1. Rh in place of one Al atom in the top plane of the Al-terminated RuAl(100) surface: RPBE on rescaled rev-vdW-DF2 geometries (remark: the same calculation in rev-vdW-DF2 missed its lab check on pure metals) Rh-for-Al substitution energy vs. solid rhodium and aluminum 1.70 eV, E_seg (vs. equivalent site 5.8 Å deep, negative when this site is preferred) -0.44 eV
2. OH-terminated α-Al2O3(0001) with 15.3 bridging OH nm⁻², band of the O-H stretch of weakly hydrogen-bonded OH bonded to two Al (2 modes per cell) at the reacting site after the step O-H* + HfCl4 → O-HfCl3* + HCl, in-plane cell area of 1.4 nm²: PBEsol (remark: such values missed their lab check in r2SCAN+rVV10; the product may have lower forms) intensity-weighted band center in the harmonic approximation 3553 cm⁻¹
3. wurtzite AlN (space group P63mc), Hf on Al's site next to Mg on Al's site, charge +1, spin 1/2, about Cs symmetry, nucleus: Al with 4 N at 1.87 to 1.91 Å, 1.91 Å from the atom with the most spin, mean of 2 alike: r²SCAN on HSE06 geometries ²⁷Al nuclear quadrupole coupling constant (NQCC) 5.21 MHz, integrated spin magnetization in the atom's Voronoi volume -0.004 electrons
4. Zn on Hf's site near the interface of amorphous HfO2 on amorphous In3GaZn2O8, 1.7 Å into the amorphous HfO2 from interface 2, at a site bonded to 6 O: r2SCAN (remark: one site in one model; a metastable level in HSE06; involves a charge at which the stack's own anions bond to each other; the same calculation in HSE06 missed its lab check) trap energy ET − EV for the +1/0 transition, with respect to the a-In3GaZn2O8 valence band 0.18 eV, trap energy ET − EV for the 0/-1 transition, with respect to the a-In3GaZn2O8 valence band 0.88 eV
5. amorphous In-Zn oxide (In:Zn = 2:1), O atom (bonded to 2 In and 2 Zn; 3.63 Å from the defect) at interstitial H (charge +1; as a hydroxyl; nearest metals Zn at 2.4 Å, In at 2.6 Å, In at 2.8 Å, In at 2.9 Å and In at 3.0 Å): r2SCAN (remark: such values missed their lab check; a learned potential made the glass; the structure isn't a minimum in HSE06) oxygen-17 quadrupolar coupling C_Q 1.83 MHz, η (EFG) 0.66
6. hydroxylated monoclinic HfO2(-111), with 2.3 terminal OH and 2.3 bridging OH per nm², N atom (bonded to 2 H and C, and to Hf of the surface; donating an H bond to O) of intact adsorbed MeNH2, coverage 0.76 per nm²: PBEsol ΔSCF on r²SCAN+rVV10 geometries (remark: its lab check passed, but had no case like this) N 1s BE (vs. E_vac of the adsorbate-free surface, one-point calibration to experiment) 404.69 eV
7. C-type Y2O3, Cu_Y, Y site surrounded by 6 O atoms averaging 2.28 Å away, m_tot(q = 0) = 2 μB, m_tot(q = -1) = 1 μB, q = 0 not in its ground-state configuration: HISS (remark: this method missed its lab check) charge-state transition level (-/0) referenced to the VBM 1.76 eV, charge-state transition level (-/0) under the CBM 4.66 eV
8. O-site C with added H close to the a-Al2O3/a-InGaZnO4 interface, 1.2 angstroms inside the InGaZnO4 (amorphous) from interface 1: HSE06 (remark: one site in one model; the passivant doesn't stay bonded at the defect; its depth differs with its charge; this method missed its lab check) A_iso(C-13) at the site of maximum spin density, q = +6 561.2 MHz
9. InAl3As4 (space group #215), N_As, ordered alloy: r²SCAN with HSE06 band edges (remark: a charge may not be stable; a further charge may be stable) highest thermodynamically stable charge state 0.00 e, lower limit of the stable charge states -2 e
10. the reaction SiH3Cl* → SiH3* + Cl* on Ni/Si-terminated NiSi(111) precovered with 1.7 CH2CHCH2 per nm², 1.16 nm² cell: harmonic transition-state theory on RPBE//rev-vdW-DF2 log10 kb (s⁻¹ per site, unit coverages) at 300 °C -2.6, log₁₀ of the reaction probability per gas-surface collision at 300 °C, without blocking by the layer -8.7
11. an α-In2Se3-type monolayer of GaInS3 (S-Ga-S-In-S from the bottom), the polar form is the one with its fourfold metal below, in a form with sixfold metals and the middle anion centred (AbCaB), on its own relaxed lattice: LDA (remark: not checked against measurements) energy relative to the polar form 342.74 meV per 5-atom cell
12. amorphous 4:2:3 indium-gallium-zinc oxide, In atom (neighbours O at 2.07, 2.09, 2.14, 2.24 and 2.28 Å; nearest metal In at 3.23 Å; 2.23 Å from the defect) at an O vacancy with one H 3.5 Å away (charge 0; as H on metal; the missing O was bonded to 1 In, 1 Ga and 2 Zn; the metals nearest to the vacant site are In at 1.7 Å, In at 2.2 Å, In at 2.3 Å, Zn at 2.9 Å and Ga at 3.4 Å): HSE06 on r²SCAN geometries (remark: a learned potential made the glass; this form is never the stable one in HSE06) s-orbital spin population in the atom's PAW sphere 0.003 electrons, p-orbital spin population in the atom's PAW sphere 0.005 electrons, nd↑ − nd↓ in the atom's PAW sphere 0.006 electrons
13. SiO2 on Si(001) (model 3), O atom (bonded to 2 Si at 1.60 to 1.63 Å with an angle of 154°; 4.2 Å from the defect's centre; 0.3 Å into the amorphous SiO2 from the interface) at a Si vacancy with added 3 H (charge -1; 3.3 Å into the Si from the interface) in a stack: HSE06 ΔSCF (remark: atoms' shifts narrowly missed their lab check; one small model of the interface) ΔBE(O 1s) vs. the interior mean of defect-free amorphous SiO2 -1.28 eV
14. bare tetragonal SrTiO3(001), SrO-ended, ordered monolayer of the amine C6H7N (R-NH2 → RNH2*, R = phenyl), coverage 3.3 molecules nm⁻², 1 per surface cell: rev-vdW-DF2 (remark: this kind of calculation missed its lab check; such changes were mostly too negative) WF shift vs. uncoated substrate (flat-band vacuum-level step) 0.27 eV
15. bare (001) surface of C54-TiSi2, intact adsorbed SiH2(NHtBu)2, adsorbed at a surface density of 0.64 × 10¹⁴ per cm²: r²SCAN on r²SCAN+rVV10 geometries (remark: the thin slab distorts; the surface is metastable, as it has a lower form; at best metastable, as a reacted form is lower) work function of the adsorbate-covered surface 3.09 eV
16. amorphous gallium zinc oxide with an atomic Ga:Zn ratio of 1:5, O atom (bonded to 4 Zn; 2.97 Å from the defect) (the higher in shift of 2 such) at an O vacancy with one H 2.3 Å away (charge -1; as H on metal; the missing O was bonded to 1 Ga and 3 Zn; the metals nearest to the vacant site are Zn at 1.3 Å, Ga at 1.5 Å, Zn at 2.0 Å, Zn at 2.4 Å and Zn at 3.5 Å): r2SCAN (remark: not checked against measurements; a learned potential made the glass; metals trap two of the electrons, and in HSE06 such forms are almost never as stable as charge +1; without the cell's charged background, about 0.2 eV higher per unit of positive charge; with the core hole its sign may differ) O 1s binding energy shift in the initial-state approximation, relative to the O mean in the pristine film 0.26 eV, initial-state contribution to the O 1s binding energy shift, referenced to the same atom with no defect present -0.11 eV
17. layer of O atoms adsorbed on the Pt(111) surface, 10.6 at./nm² of O: r²SCAN+rVV10 on rescaled rev-vdW-DF2 geometries (remark: the same calculation in rev-vdW-DF2 missed its lab check on pure metals; the layer reconstructs the surface, and other reconstructions may be lower) mean adsorption energy per adsorbed O atom with respect to gaseous H2O minus H2, negative = exothermic 1.51 eV
18. unpassivated, adsorbate-free Ge(001) surface, 2×1, reaction GeH3C4H9(g) → GeH2C4H9* + H* (dissociative adsorption) at the two atoms of one dimer (bare Ge and bare Ge), A = 2.56 nm² per surface cell: r²SCAN+rVV10 (remark: not checked against measurements) adsorption energy before reaction (negative if bound) -0.75 eV, reaction energy ΔE, separated reactants → product -1.97 eV
19. CO2 on Si-terminated Mo3Si(110) with 3.0 preadsorbed CO per nm², in-plane cell area 1.35 nm²: optB88-vdW//rev-vdW-DF2 (remark: the same calculation in rev-vdW-DF2 missed its lab check on clean surfaces) adsorption energy ΔE_ads (exothermic negative) -0.57 eV, coverage-induced change in adsorption energy from the clean surface (positive if weaker) -0.12 eV
20. Si(111), with one OH on each top Si atom, band of the antisymmetric C-H stretch of CH3 bonded to Si (6 modes per cell) at the reacting site after the step O-H* + SiMe3(NMe2) → O-SiMe3* + HNMe2, 1.2 nm² cell: PBEsol (remark: not checked against measurements; an idealized termination; the product may have lower forms; rough, from few k-points) IIR per cell (in-plane, x + y) 43 km/mol
21. adsorbate-free Cu (111) facet, C atom (in C10H10La; bonded to H, 2 C and La; one of 10 alike) of reacted LaCp3 (split into C10H10La (on Cu) and C5H5 (on Cu)), adsorbed at a surface density of 1.14 × 10¹⁴ per cm²: RPBE ΔSCF on r²SCAN+rVV10 geometries (remark: its lab check passed, but had no case like this; other products may be lower; a charge-transfer final state, so the main line may lie higher) BE(C 1s) relative to the Fermi edge with single-line experimental calibration 284.60 eV
22. centrosymmetric orthorhombic (Pbcn) HfO2 with Nd dopants on 6.25% of the metal sites and dopant-compensating vacancies on 1.56% of the O sites, epitaxial constraint: polar phase (111), biaxial strain +2%, orientation of lowest energy for this phase, 1 SQS, Hf30Nd2O63: PBEsol (remark: not checked against measurements) smallest of the three pseudocubic lattice parameters 5.045 Å, pseudocubic lattice parameter bpc, with apc ≤ bpc ≤ cpc 5.206 Å, longest pseudocubic lattice constant 5.502 Å
23. Ho-substituted polar orthorhombic Hf0.5Zr0.5O2 with Ho on 6.25% of cation sites and 1.56% of the O sites vacant to compensate it, fully relaxed, one Hf15Zr15Ho2O63 SQS, uniform shift-across (SA) switching path through Pbcm, O passing through the cation planes: LDA (remark: the same calculation in r2SCAN+rVV10 missed its lab check; real films switch at far lower fields) intrinsic coercive field from max. dE/dP along the path, forward switching 18.2 MV/cm, intrinsic Ec from the steepest slope of the path (backward) 16.6 MV/cm
24. zinc-blende GeSi, Ir_Si: r²SCAN with HSE06 band edges (remark: unreliable, as a larger cell changes the relaxation energy greatly) relaxation energy for electron capture in charge state +1 0.15 eV, ⟨ħω⟩ (e⁻ capture, initial q = +1) 28 meV
25. InGaZnO4, recoil event initiated on the oxygen sublattice, layered, Ga/Zn-ordered structure, axes b < a < c, bonded to 3 In and 1 Zn, 182-atom cell at 0 K, kicked along [0.04 1 0.49], 31° from pointing at a bonded neighbour, on a line that passes 1.1 Å from the O atom 2.6 Å ahead, one trajectory after a recoil of 20.6 eV: r²SCAN molecular dynamics final distance of the primary recoil atom from its original lattice site 3.4 Å
26. shorted parallel-plate capacitor made of (0001)-oriented WZ Zn0.67Mg0.33O and (001)-oriented, aluminum-terminated RhAl electrodes, 8 cation planes thick, ordered alloy with zigzag chains of the rarer cation, CsCl-type RhAl strained to fit the film, single domain: RPBE on r²SCAN+rVV10 geometries (remark: the same calculation in HSE06 missed its lab check; the electrode is strained by up to 5.8%; an interface reacted; a band edge is near the Fermi level in r2SCAN+rVV10, so carriers may spill into the film) n-type SBH (polarization away from the interface) -0.78 eV, electron barrier height for polarization directed toward the interface -0.25 eV, p-type SBH (polarization away from the interface) 2.60 eV, hole barrier height for polarization directed toward the interface 2.07 eV
27. reaction of H3PO4 with Zr(OH)3(OZrF(OH)2) in water to give ZrF(OH)2(OP(O)(OH)2) and Zr(OH)4, purely implicit solvation in pure water, undissociated molecules at 1 M: r²SCAN-D4/SMD//B3LYP-D4 (remark: checked against only a few measurements) Gibbs free energy change for the reaction at 25 °C -9.2 kJ mol⁻¹
28. H loss from adsorbed Si3H8 to give SiH3SiH2SiH2* and H* on the Co/Si termination of CoSi(100) after preadsorption of 3.4 CH2CHCH2/nm², in-plane cell area 1.17 nm²: harmonic transition-state theory on rev-vdW-DF2 (remark: this method missed its lab check on clean surfaces' barriers; the layer rearranges into a higher form than its reference, and a lower one may exist) log₁₀ of the reaction probability per gas-surface collision at 300 °C, without blocking by the layer 0.0
29. IrAl (space group #221), Zn diffusion by exchange with a vacancy, substituting for Al, as a complex with a vacant Al site: RPBE on r²SCAN geometries (remark: not checked against measurements) solute–vacancy binding enthalpy at 0 K (positive when the pair is bound) -0.10 eV
30. gaseous GaMe(PH3), name: methyl(phosphine)gallium: binary-encounter-Bethe (BEB) theory on G0W0 levels//ωB97X-D3(BJ) (remark: this method missed its lab check) total electron ionization (EI) cross-section maximum 12.6 Å²
31. SiH4* on O-precovered Ru(10-15), 8.9 O nm⁻², in-plane cell area 1.35 nm²: rev-vdW-DF2 (remark: the layer rearranges into a higher form than its reference, and a lower one may exist; it may split as it lands; the search may have missed a lower arrangement of the layer) q_Bader(ads) 0.18 e, adsorption-induced work function change -0.13 eV, highest adsorbate normal-mode frequency (harmonic approximation) 2136 cm⁻¹
32. hexagonal La2O3 (space group #164), Ni_La, M_tot = 2 μ_B at q = -1, M_tot = 1 μ_B at q = -2, metastable state at q = -1: HISS (remark: it has rearranged away from the named sites; such barriers missed their lab check, and real ones can be far lower) classical thermal barrier for electron capture from the 1D configuration-coordinate model, starting charge state -1 0.13 eV, Marcus barrier height for electron trapping at the defect with charge -1 0.12 eV